Calculated properties

| formula | system | theory | remark | result |
|---|---|---|---|---|
| freestanding HfO2 membrane with (100) faces and 8 cation layers, derived from the tetragonal P42/nmc polymorph | indexed on a 3.6 × 3.6 × 5.2 Å cell, with 5 H2O taken up on each face per 37 Å² cell | PBEsol on r2SCAN+rVV10 geometries | not checked against measurements; it may have no barrier to the lower form; some molecules are loosely bound and turn easily; sensitive to the arrangement of H; only metastable | magnitude of the difference between its faces' vacuum levels 0.00 eV |
| free-standing Hf0.5Zr0.5O2 slab (parent phase: monoclinic P21/c, orientation: (-111), cation layers: 2) | Hf and Zr in alternate planes, with 4 H2O taken up on each face per 44 Å² cell | r2SCAN on r2SCAN+rVV10 geometries | not checked against measurements; some molecules are loosely bound and turn easily; sensitive to the arrangement of H | magnitude of the difference between its faces' vacuum levels 0.01 eV |
| free-standing ZrO2 slab (parent phase: monoclinic P21/c, orientation: (011), cation layers: 8) | with 3 HF taken up on each face per 38 Å² cell | r2SCAN+rVV10 | not checked against measurements; sensitive to the arrangement of H | magnitude of the difference between its faces' vacuum levels 0.00 eV; change in ionisation energy from the bare film (from the bulk band edge, mean of both faces) 1.55 eV |